Computed values

tetragonal MnMoCo$_{2}$ (space group P4/mmm, #123) by GGA-PBEsol => density of states N(E) averaged over approximately E$_{F}$ ± 0.4 eV 0.876 states/eV per atom, electron spin polarization in an energy window around E$_{F}$ 0.69 %, frequency of the highest optical mode at Γ in the computed cell 283.9 cm-1, largest on-site spin moment 1.419 μ_B, alloy formation enthalpy from the P4/mmm parent compounds MoCo and MnCo -43.28 meV/atom
InGaAl2N4 (space group C2/m), at 4 GPa by MACE-MPA-0 (machine-learned potential) => lowest Γ-point phonon frequency excluding acoustic modes (imaginary reported as negative) 112.5 cm-1